Ta-Nb-Co compound TaNbCo4 in P-3m1, no. 164
functional: r²SCAN
remark: doubtful: two programs disagree under PBEsol
largest on-site spin moment: 1.768 μ_B

Co3Pd in P63/mmc, spins alternating (0001) planes
functional: r²SCAN
largest on-site spin moment: 1.855 μ_B

manganese selenide MnSe in Cmcm, no. 63
functional: HSE06
remark: not the ground state
largest on-site spin moment: 4.553 μ_B

manganese palladium sulfide MnPdS2 in R-3m, no. 166
functional: HSE06
largest on-site spin moment: 3.036 μ_B

HCoOCl in P63mc, no. 186, spins up-down-up-down
functional: MN15-L
largest on-site spin moment: 2.764 μ_B

barium iridium oxide Ba3IrO6 in C2/m, no. 12, +2.4% biaxial strain in the (010) plane, other dimensions held
functional: HSE06
remark: doubtful: two programs disagree under PBEsol
largest on-site spin moment: 1.725 μ_B
strain energy per atom: 11.18 meV/atom

BiNi2GaO6 in R3
functional: r²SCAN
largest on-site spin moment: 1.548 μ_B

Co2ScO6 in P-31m
functional: HSE06
largest on-site spin moment: 0.356 μ_B